First-principles data

scalar-relativistic r2SCAN predicts that a two-atom system of uncharged Lu and Pb in free space (lowest electronic state found, relative to the separate atoms) (remark: not checked against measurements) has an interaction energy (0.45 Å apart) of 7710.9 eV, an interaction energy (0.5 Å apart) of 5405.8 eV, an interaction energy (0.6 Å apart) of 2760.7 eV, an interaction energy (0.7 Å apart) of 1526.6 eV, an interaction energy (0.8 Å apart) of 883.2 eV and an interaction energy (0.9 Å apart) of 529.9 eV.
DD-r2SCAN predicts that the germanium-nitrogen pair (Ge_La–N_O) in hexagonal La2O3 [P-3m1, no. 164] (in its lowest form at each charge) (remark: not checked against measurements) has a lowest principal value of the elastic dipole (positive if it expands the crystal) (charge +2, Fermi level at the valence band top) of -11.1 eV, a middle principal value of the elastic dipole (positive if it expands the crystal) (charge +2, Fermi level at the valence band top) of -3.1 eV and a highest principal value of the elastic dipole (positive if it expands the crystal) (charge +2, Fermi level at the valence band top) of 4.4 eV.
RPBE//rev-vdW-DF2 gives the reaction Ru(acac)2(CO)2* → Ru(CH3C(O)CHC(CH2)O)(acac)(CO)2* + H* on Ru(0001) precovered with 15.7 Zn per nm² (1.59 nm² cell, acac: acetylacetonate) (remark: it binds differently on the clean surface) an energy of the transition state less that on the clean surface, both relative to the gas of 2.59 eV.
DFT (r2SCAN) predicts that migration of the oxygen interstitial in ZrC [Fm-3m, no. 225] (at rest O takes a site of C and pushes that atom out) (remark: not checked against measurements; reaching this path from the most stable site may cost more) has a migration barrier for diffusion in three dimensions (without zero-point energy) of 2.30 eV and a migration barrier for diffusion in three dimensions (with zero-point energy) of 2.33 eV.
DFT (r2SCAN) predicts that an O atom (bonded to 1 In and 3 Zn; 2.62 Å from the defect) at an O vacancy (charge 0; the missing O was bonded to 1 In and 3 Zn; nearest metals Zn at 1.8 Å, Zn at 1.9 Å, In at 2.2 Å, Zn at 2.8 Å and Zn at 3.4 Å) in a-In-Zn-O (cation ratio In:Zn = 1:3) (remark: such values missed their lab check; a learned potential made the glass) has a quadrupole coupling C_Q of ¹⁷O of -1.58 MHz and a field-gradient asymmetry η of 0.78.
rev-vdW-DF2//r2SCAN+rVV10 predicts that the etch step *AlCl + HCl(g) → *AlCl-Cl + H (on 1 O) (HCl splitting its H-Cl bond) on chlorinated (0001) face of α-phase Al2O3 with surface densities of 5.1 nm⁻² for terminal Cl and 5.1 nm⁻² for μ-OH (1.37 nm² cell) (remark: not checked against measurements; a lower path may exist) has an activation barrier (from the adsorbed state) of 0.68 eV, a transition-state energy (relative to the separated reactants) of 0.49 eV, a reverse barrier of 0.52 eV and an overall barrier (largest rise from any state to a later one) of 0.68 eV.
r2SCAN with semicore states gives an O atom (bonded to 3 Ga at 1.83 to 1.96 Å) in amorphous InGaZnO_x (In/Ga/Zn molar ratio 1/3/2) (defect-free, quenched sample 8) (remark: such values missed their lab check; a learned potential made the glass) a quadrupole coupling C_Q of ¹⁷O of -3.55 MHz.
DFT (r2SCAN) predicts that a monolayer of Al2Se2Te adopting the α-In2Se3 structure, layer sequence Se–Al–Te–Al–Se from top to bottom (in a form that is polar, but stacked as AbBaC, on its own relaxed lattice) (remark: not checked against measurements) has an energy relative to the polar form of -15.19 meV per 5-atom cell.